{"formula": "α-cristobalite SiO2(101) with 4.9 single silanols per nm²", "case": "reaction O-SiH2(NEt2)* + OH → O-SiH2(OH)* + NEt2 (ligand's substitution by a radical; following O-H* + SiH2(NEt2)2 → O-SiH2(NEt2)* + HNEt2; the grafted Si is bonded to one O of the surface), 1.63 nm² cell", "xc": "r²SCAN+rVV10", "remark": "not checked against measurements; no saddle was found", "activation barrier (from the start of the path) [eV]": 0.00, "overall barrier (largest rise from any state to a later one, desorption included) [eV]": 0.78}